First-principles data

When an O atom (bonded to 1 Ga and 3 Zn; 3.09 Å from the defect) at an O vacancy holding one H (charge +1; as H on metal; the missing O was bonded to 2 In, 1 Ga and 1 Zn; nearest metals Ga at 1.6 Å, Zn at 2.0 Å, In at 2.2 Å, In at 2.6 Å and Zn at 3.3 Å) in amorphous InGaZnO4 quenched at 3 K/ps is calculated with LAK on r2SCAN geometries (remark: such values missed their lab check; a learned potential made the glass), the C_Q (e²qQ/h) of ¹⁷O is 2.52 MHz.
We ran r2SCAN ΔSCF on r2SCAN+rVV10 geometries on a surface Mo atom (bonded to 10 Mo, and to O of the adsorbate; 0.1 Å above the adsorbate-free surface's top heavy atom; one of 6 alike) beside reacted H2O2 (split into 2 × OH (on Mo)) on bare (110)-oriented molybdenum surface (surface coverage 0.89 nm⁻²) (remark: other products may be lower) and found that its Mo 3d5/2 binding energy (referenced to the Fermi level, calibrated to one measured line) is 227.83 eV, its ΔEB(Mo 3d5/2) relative to the substrate line is -0.06 eV, its Mo 3d5/2 core-level shift excluding final-state screening, relative to the same line of the substrate is 0.10 eV and its Mo 3d5/2 XPS shift due to final-state effects, measured from the substrate's own peak is -0.16 eV.